Calculated properties

According to PBEsol on rescaled r²SCAN geometries, B interstitial migration in Ta4N5 (space group I4/m) (remark: not checked against measurements; one hop wasn't confirmed by a DFT saddle, so a barrier may be higher; a lower path may have been missed) has a migration barrier for diffusion along [001] (without zero-point energy) of 2.87 eV and a migration barrier for diffusion along [001] (with zero-point energy from r2SCAN) of 2.86 eV.